DFT results

PtSe8Zr3, two-dimensional crystal; GGA-PBEsol; mean nearest-neighbor separation: 2.595 Å; thickness between the outermost atoms: 3.197 Å; cell length a: 7.335 Å; average distance between Pt and its 6 nearest neighbours: 2.553 Å; average distance between Zr and its 6 nearest neighbours: 2.677 Å